{"formula": "a free-standing (001) film of 6 cation layers cut from tetragonal (P42/nmc) ZrO2", "case": "indexed on a 3.6 × 3.6 × 5.2 Å cell, in-plane lattice relaxed, with areas as cut, bare", "xc": "r2SCAN+rVV10", "remark": "not checked against measurements", "E(parent bulk) − E(monoclinic P21/c bulk) [meV per cation]": 60.9}
{"formula": "isolated neutral Na–Xe atom pair", "case": "head-on approach along the lowest potential curve found, at the stated c.m. energy", "xc": "scalar-relativistic Hartree-Fock", "remark": "not checked against measurements; the basis may hold a barely bound electron too tightly", "internuclear separation at closest approach for E = 3000 eV [angstrom]": 0.3504}
{"formula": "protolytic ligand substitution of Al(CH3)3(g) with CH3CH(CH3)OH(g) that produces Al(CH3CH(CH3)O)(CH3)2(g) and releases CH4(g)", "xc": "CCSD(T)//ωB97X-D3(BJ)", "ΔHr(T = 298 K) [kJ/mol]": -149.2}
{"formula": "CNb", "sg": "Fm-3m, cubic", "case": "Co diffusing by the vacancy mechanism, on the Nb sublattice, in a pair with one Nb vacancy", "xc": "r2SCAN", "remark": "this method missed its lab check; a lower path may be missing", "activation energy of diffusion at a fixed vacancy concentration [eV]": 3.82}